Computed values

formula; case; theory; remark; result
O-site N near the a-Al2O3/a-In3GaZn2O8 interface; site with 1 Al, 1 Ga and 1 In neighbors in amorphous In3GaZn2O8, 0.1 Å away from interface 1; hybrid DFT (HSE06); "one site in one model; a metastable level; the glass itself may hold the carrier; this method missed its lab check"; "trap energy E_T − E_V for the 0/-1 transition, with respect to the a-In3GaZn2O8 valence band 1.62 eV; energy from the 0/-1 transition level up to the amorphous In3GaZn2O8 CBM 0.64 eV; trap energy E_T − E_V for the 0/-1 transition, with respect to the a-Al2O3 valence band 1.45 eV; energy from the 0/-1 transition level up to the amorphous Al2O3 CBM 3.99 eV"
Hf-site Ga near the a-HfO2/a-In3GaZn2O8 interface; site in the amorphous In3GaZn2O8 film, 0.1 Å off interface 1, CN = 6 (O); HISS; "one site in one model; involves a charge at which the stack's own anions bond to each other; the same calculation in HSE06 missed its lab check"; trap energy E_T − E_V for the +1/-1 transition, with respect to the a-In3GaZn2O8 valence band 1.76 eV